crystal & symmetry & case & method & remark & spin-up minus spin-down p occupation in the atom's PAW sphere [electrons] \\
\hline
wurtzite GaN & P6$_{3}$mc & Be$_\text{i}$–Li$_\text{Ga}$ center, charge +1, spin 1/2, about Cs symmetry, nucleus: N with 1 Li at 1.93 Å and 3 Ga at 1.95 to 2.03 Å, with the most spin & DFT-HSE06 & - & 0.507 \\
monoclinic HfO$_{2}$ & P2$_{1}$/c & W$_\text{Hf}$–Al$_\text{Hf}$ center, charge -2, spin 3/2, about C1 symmetry, nucleus: O with 2 Hf at 2.04 to 2.13 Å and 1 W at 2.16 Å, 2.16 Å from the atom with the most spin & DFT-HSE06 & - & 0.005 \\
monoclinic ZrO$_{2}$ & - & Ga$_\text{Zr}$–C$_\text{O}$ center, charge 0, spin 1/2, on the O site with 3 Zr at a mean 2.09 Å, about C1 symmetry, nucleus: O with 4 Zr at 2.13 to 2.36 Å, 2.81 Å from the atom with the most spin & DFT-HSE06 & this charge is never the stable one & 0.011 \\
sapphire (Al$_{2}$O$_{3}$) & - & Si$_\text{Al}$–Ca$_\text{Al}$ center, charge +1, spin 1/2, about C1 symmetry, nucleus: O with 4 Al at 1.84 to 1.98 Å, 2.8 Å from the atom with the most spin & DFT-HSE06 & - & 0.020 \\